Simulation summary

Q: What does r²SCAN+U give for Li2VOF4 (Cmcm) (remark: the magnetic order is undecided)?
A: The net spin moment is 0.12 Bohr magnetons per atom.

Task: estimate the r2SCAN result for LiAuSn (P63/mmc).
Answer: net spin moment 0.00 Bohr magnetons per atom

Q: What does r2SCAN give for Lu5Pt3B (P6_3/mcm)?
A: The net spin moment is 0.00 Bohr magnetons per atom.

Task: estimate the r²SCAN+rVV10 result for Li2ZnSiSe4 (Pc).
Answer: net spin moment 0.00 Bohr magnetons per atom